DFT results

compound  space group  functional  result
Tl2AgPdF6  I4/m  r2SCAN  V/N 16 Å^3/atom
MgHfN2  I41/amd  r2SCAN shifted to the HSE06 gap  n∞ 2.62; ε∞ 6.89; n at 589 nm 2.79; long-wavelength birefringence 0.034; birefringence value (Δn) at λ = 589 nm 0.063; absorption threshold for vertical transitions at α = 1 μm⁻¹ 2.97 eV
LaFe12  I4/mmm  r2SCAN  V/N 14 Å^3/atom
Ag9Zn2In  P4/mmm  r2SCAN  unscreened Drude plasma energy 7.82 eV; unscreened plasma energy (minimum over polarisation directions) 7.37 eV; plasmonic FOM (−Re ε/Im ε) at 633 nm 2.2; percentage of solar radiation absorbed by an opaque slab 14 %; luminous transmittance of a 10 nm thick film 38 %; width of the photon-energy range with hyperbolic dispersion 0.00 eV
UO2Cl  Cmcm  r2SCAN+rVV10  VB1–VB2 splitting in the spin channel of the VBM 0.06 eV
ScNi5Al7  Imm2  r2SCAN  average Sc Bader charge 1.52 e; average Ni Bader charge -2.08 e; average Al Bader charge 1.27 e
Ba6Er2Ga4O15  P2/c  r2SCAN  energy separation ΔE to the next valence band 0.00 eV
Mg2CrNb2O8  C2/c  HSE06  max. abs. magnetic moment per Cr atom (within atomic spheres) 3.06 μ_B
YAc(CN2)3  R3  r2SCAN shifted to the HSE06 gap  n∞ 1.87; ε∞ 3.49; n at 589 nm 1.92; long-wavelength birefringence 0.459; birefringence value (Δn) at λ = 589 nm 0.508; Abbe value 25
LaPtAs  P63/mmc  r2SCAN  V/N 23 Å^3/atom
Pb2MnSnBr8  P2/m  r2SCAN+U+rVV10  VB1–VB2 splitting in the spin channel of the VBM 0.29 eV
HoNi2P2  I4/mmm  r2SCAN  real part ε1 of the complex permittivity for 633 nm light 1.8; Im(ε) at 633 nm 13